bare m-HfO₂(001) surface, surface Hf atom (bonded to 6 O; 0.8 Å below the adsorbate-free surface's top heavy atom) beside intact adsorbed BF3, surface concentration Γ = 0.95 nm⁻²
functional: HSE06 ΔSCF on r²SCAN+rVV10 geometries
remark: its lab check passed, but had no case like this; the surface is metastable, as it has a lower form; partly dissociated, with a bond stretched by over 18%; its calibration, in a metal, may not carry over; at best metastable, as a reacted form is lower; a bond of the surface opens; less sure for a transition metal in a compound
Hf 4f7/2 core-level binding energy (CLBE, from the surface's pre-adsorption vacuum level, aligned to one measured peak): 22.18 eV